{"compound": "near-interface O vacancy in SiO2/Si(001)", "system": "3.1 Å into the amorphous SiO2 from interface 2, at a site bonded to 2 Si", "method": "HSE06", "remark": "one site in one model; one charge is only metastable; its rebonding leaves an atom further out short of a bond; the defect moves or rebonds away from this site; this method missed its lab check", "ε(0/-2) − E_VBM, a-SiO2 [eV]": 6.37, "(0/-2) charge transition level below the CBM of amorphous SiO2 [eV]": 1.10, "thermodynamic charge-state transition energy (-1/-2) from the top of the silicon valence band [eV]": 2.30, "energy from the -1/-2 defect level up to the conduction band minimum of silicon [eV]": -1.17, "ε(-1/-2) − E_VBM, a-SiO2 [eV]": 6.10, "(-1/-2) charge transition level below the CBM of amorphous SiO2 [eV]": 1.37}
{"compound": "O interstitial near the o-HfO2(100)/a-SiO2 interface", "system": "0.1 Å into the orthorhombic HfO2 from interface 1, bonded to 1 Hf + 1 O at charge +1, bonded to 1 Hf + 1 Si at charge -2", "method": "HSE06", "remark": "one site in one model; this method missed its lab check", "ε(0/-2) − E_VBM, a-SiO2 [eV]": 2.73, "(0/-2) charge transition level below the CBM of amorphous SiO2 [eV]": 4.74}